Calculated properties

tetragonal In4PAsSb2 [I-42m], As_Sb× defect, 32-atom cell, μi = μi(pure element) | HSE06 hybrid DFT (remark: doubtful: it includes the strain energy of another functional's geometry) | E_form -0.30 eV
orthorhombic CrNb5 [Cmmm], Zr_Nb defect (site 2 of 3), Zr doping level: 10% | DFT-LDA | electronic DOS in a window of about ±0.4 eV centered on the Fermi energy 1.304 states/eV per atom
hexagonal Al3TiZr2 [P63/mmc], Zr_Al× defect, supercell size: 36 atoms | r2SCAN meta-GGA | mean radial displacement of the defect's first coordination shell (positive outward) 0.024 Å | greatest distance moved by any host atom 0.064 Å
tetragonal Sn4Ni15Sb [P4/mmm] | DFT-LDA (remark: doubtful: the average over energy may be far from the value at the Fermi level itself, and can even change the other way) | electronic DOS in a window of about ±0.4 eV centered on the Fermi energy 0.645 states/eV per atom